Computed values

With OFR2, we obtain for a slab model of the (100) surface of InBiS2 (about 12 Å thick (on the ordered crystal's own axes)) a work function φ of 4.42 eV. Calculations on a slab model of the (110) surface of TiRu2Ge (about 8 Å thick) with MS-PBEl yield a work function φ of 4.24 eV. With MS0, we obtain for a slab model of the (100) surface of V2WSi2 (about 10 Å thick (on the ordered crystal's own axes)) a work function φ of 4.65 eV. Calculations on a Sn substitutional on Bi in a sheet of CuZnBi (1 in 8) with LDA (remark: doubtful) yield a work function φ of 4.30 eV. With HSE06, we obtain for an Au2Zn3(100) slab [Fdd2] (6.9 Å film) a work function φ of 4.60 eV. With r2SCAN+rVV10, we obtain for the (001) surface of AuCu3Al2 [I41/amd] (17.2 Å film) a work function φ of 4.68 eV. With r²SCAN, we obtain for a LaSc2Al2(100) slab [P4/mbm] (8.5 Å film) a work function φ of 3.98 eV. With HSE06, we obtain for the (11-20) surface of SrNiCuSi [R3m] (6.1 Å film) a work function φ of 3.25 eV. With r²SCAN, we obtain for a Mg2Rh2Al(100) slab [P4/mbm] (9.4 Å film) a work function φ of 3.67 eV. Calculations on the (11-20) surface of La2FeCoO6 [R-3] (5.4 Å film) with AM05 yield a work function φ of 4.47 eV. With r2SCAN+SOC, we obtain for the (10-11) surface of D019 Ti3Sn [P63/mmc] (6.9 Å film) a work function φ of 3.49 eV. Calculations on a Cu5Al2Si(100) slab [I4/mmm] (3.8 Å film) with r²SCAN yield a work function φ of 4.50 eV. Calculations on a slab model of the (110) surface of Ru3PtGeSi3 (about 11 Å thick, with Pb for the outermost Si) with EV93 yield a work function φ of 3.31 eV. With LDA, we obtain for an Y2CuSe(100) slab [Cmcm] (11.6 Å film) a work function φ of 3.11 eV. With r²SCAN, we obtain for an IrIn2O6(001) slab [Pnnm] (8.7 Å film) a work function φ of 5.03 eV. Calculations on a Cu5Al(10-10) slab [P-62m] (3.8 Å film) with r2SCAN+D4 yield a work function φ of 4.26 eV. With r2SCAN+rVV10, we obtain for the (110) surface of Ti3FeRh2 [P4/mmm] (8.2 Å film) a work function φ of 4.44 eV. With r²SCAN, we obtain for a HfZr4C4(001) slab [I4/m] (9.3 Å film) a work function φ of 3.56 eV. Calculations on the (110) surface of CrNi4 [I4/m] (11.7 Å film) with r²SCAN yield a work function φ of 4.51 eV. With LDA, we obtain for a La2Fe2Al2C(010) slab [C2/m] (10.5 Å film) a work function φ of 3.77 eV. Calculations on a Co3GaAl2(110) slab [P4/mmm] (6.0 Å film) with HSE06 yield a work function φ of 4.70 eV. With optB86b-vdW, we obtain for a (001) film of TiTaSn (about 7 Å thick) a work function φ of 4.26 eV. With PBEsol+SOC, we obtain for a RuCoGa2(110) slab [Fm-3m] (4.1 Å film) a work function φ of 4.70 eV. With GGA-PBEsol, we obtain for an InSn2(001) slab [I4/mmm] (14.7 Å film) a work function φ of 4.08 eV. Calculations on a TaNb2Mo5(100) slab [I4/mmm] (6.7 Å film) with r²SCAN yield a work function φ of 4.66 eV. With HSE06, we obtain for an ultrathin sheet of Ti2ZrMoTe8 [P2/m] (1 layer) (remark: not the ground state) a work function φ of 5.04 eV. Calculations on the (100) surface of CaNiGe [P4/nmm] (12.4 Å film) with r²SCAN yield a work function φ of 3.26 eV. Calculations on a slab model of the (001) surface of Au2Cu3 (about 15 Å thick, with Li for the outermost Au) with HSE06 yield a work function φ of 3.02 eV. With HSEsol, we obtain for an orthorhombic barium vanadium trisulfide(010) slab (22.8 Å film) (remark: doubtful: this k-mesh is coarse for a metal) a work function φ of 3.93 eV. With r2SCAN+SOC, we obtain for a ScAgGe(11-20) slab [P-6m2] (10.8 Å film) a work function φ of 4.26 eV. With r²SCAN, we obtain for the (10-10) surface of V2WB6 [P6/mmm] (4.5 Å film) a work function φ of 5.49 eV. Calculations on an YRhZn(10-10) slab [P-62m] (18.3 Å film) with r2SCAN+rVV10 yield a work function φ of 3.13 eV.